Simulation summary

1. hydrogenated amorphous silicon carbonitride (SiCN:H) with 21% H (modelled as Si46N32C26H28), reaction Si-N + H2 → Si-H + H-N of one molecule with one Si-N bond, at one 1.84 Å bond picked for a low product, with the attacked Si bonded to 1 N and 3 C, and the leaving N to 3 Si at angles of 84° and 132° to the bond, with the molecule beside it, before it reacts: r2SCAN+rVV10 (remark: the glass is a bond-switching model) distance from the attacked Si to the leaving N 1.85 Å, distance from the attacked Si to the molecule's attacking H 4.11 Å, distance from the molecule's attacking H to the transferred H 0.75 Å, distance from the leaving N to the transferred H 3.02 Å